When rhombohedral Ga3Co3Ge (No. 166) is calculated with r2SCAN meta-GGA, the maximum on-site magnetic moment is 0.60 Bohr magnetons, the volume magnetization μ0M is 0.21 T, the magnitude of the spin polarisation P at the Fermi energy is 22 % and the energy change from FM to the most stable non-FM ordering is 12 meV per magnetic atom.
When orthorhombic Al10Fe2Dy (No. 63) is calculated with r2SCAN meta-GGA (remark: 4f moments left out; the magnetic order is undecided), the maximum on-site magnetic moment is 0.82 Bohr magnetons, the volume magnetization μ0M is 0.00 T, the magnitude of the spin polarisation P at the Fermi energy is 0.00 % and the energy change from FM to the most stable non-FM ordering is -5 meV per magnetic atom.
We ran r2SCAN meta-GGA on Dy5Co19P12 (P-62m) (remark: 4f moments left out) and found that its maximum on-site magnetic moment is 1.43 Bohr magnetons, its volume magnetization μ0M is 0.24 T, its magnitude of the spin polarisation P at the Fermi energy is 75 % and its energy change from FM to the most stable non-FM ordering is 8 meV per magnetic atom.
When trigonal Zn2GdBaGe2 (No. 164) is calculated with r2SCAN meta-GGA, the maximum on-site magnetic moment is 7.20 Bohr magnetons, the volume magnetization μ0M is 0.64 T, the magnitude of the spin polarisation P at the Fermi energy is 40 % and the energy change from FM to the most stable non-FM ordering is 13 meV per magnetic atom.